With r²SCAN+rVV10, we obtain for Br1 Pt1 Te2 in C2/m an occupation n_4p per Br atom of 5.4 and a normalized first moment of the occupied Br 4p projected density of states about E_F of -2.17 eV.
Calculations on Fr1 H2 Rb1 in P4/mmm with r²SCAN+rVV10 yield an occupation n_4p per Rb atom of 6.0, a normalized first moment of the occupied Rb 4p projected density of states about the VBM of -11.39 eV, an occupation n_1s per H atom of 1.6 and a normalized first moment of the occupied H 1s projected density of states about the VBM of -0.89 eV.